With PBEsol, we obtain for Si3GeSn2 (P3m1) (ε_biax = -2.25% in the (0001) plane, all other strains zero) (remark: doubtful: the gap is so narrow that the bands may be crossed or inverted) a calculated band gap of 0.0 eV. Calculations on Ag5BrI4 (I4/mmm) with HLE17 yield a calculated band gap of 2.2 eV.